| Crystal | Case | Method | Remark | Result |
|---|---|---|---|---|
| slab model of the orthorhombic Pca21 HfO2 (101) surface (free-standing, 8 cation layers) | polar axis along c, under +3% biaxial strain, clean surfaces | r2SCAN+rVV10 | not checked against measurements; it may have no barrier to the lower form; only metastable; the k-mesh can miss a band edge | ionisation energy (polarization's positive face) 5.04 eV; ionisation energy (polarization's negative face) 6.49 eV; electron affinity (polarization's positive face) 1.77 eV; electron affinity (polarization's negative face) 3.22 eV; theoretical band gap (counting any surface states) 3.27 eV |
| m-Hf0.5Zr0.5O2 (-101) slab in vacuum (P21/c, 8 cation layers) | alternating Hf and Zr planes, 1 NH3 adsorbed per 35 Å² cell on each surface | one-shot HSE06 on r2SCAN+rVV10 orbitals and geometries | not checked against measurements; sensitive to the arrangement of H; the k-mesh can miss a band edge | ionisation energy (mean of both faces) 5.16 eV |
| a free-standing (110) film of 6 cation layers cut from tetragonal (P42/nmc) ZrO2 | indexed on a 3.6 × 3.6 × 5.2 Å cell, with 2 HCl taken up on each face per 26 Å² cell | HSE06 on r2SCAN+rVV10 geometries | this method missed its lab check; it may have no barrier to the lower form; sensitive to the arrangement of H; only metastable; the k-mesh can miss a band edge | ionisation energy (from the bulk band edge, mean of both faces) 9.73 eV |
| 10-cation-layer free-standing (110) slab of NaCl-type MgO (Fm-3m) | bare surfaces | r2SCAN+rVV10 | not checked against measurements; the k-mesh can miss a band edge | ionisation energy (mean of both faces) 4.86 eV; electron affinity (mean of both faces) 2.20 eV; theoretical band gap (counting any surface states) 2.66 eV |
| a free-standing (100) film of 4 cation layers cut from body-centred tetragonal (P42/mnm) ZnO | indexed on a 5.5 × 5.5 × 3.3 Å cell, bare | r2SCAN+rVV10 | the same calculation in HSE06 missed its lab check; the k-mesh can miss a band edge | ionisation energy (from the bulk band edge, mean of both faces) 6.04 eV |
| isolated slab of 6 cation layers cleaved from bulk brookite TiO2 parallel to (100) | Miller indices referred to a 9.2 × 5.4 × 5.1 Å cell, 3 H2O adsorbed per 28 Å² surface cell on each side | r2SCAN+rVV10 | the same calculation in HSE06 missed its lab check; some molecules are loosely bound and turn easily; sensitive to the arrangement of H; the k-mesh can miss a band edge | ionisation energy (from the bulk band edge, mean of both faces) 6.85 eV |
| a free-standing (100) film of 6 cation layers cut from polar orthorhombic (Pca21) ZrO2 | polar axis c, 1×2 cell, bare, doped with 1 Ge for Zr per 51 Å² cell, dopants in the outermost cation layer | r2SCAN+rVV10 | not checked against measurements; the k-mesh can miss a band edge | ionisation energy (face near the dopants) 7.55 eV; ionisation energy (far face) 7.58 eV; electron affinity (face near the dopants) 3.54 eV; electron affinity (far face) 3.57 eV; theoretical band gap (counting any surface states) 4.02 eV |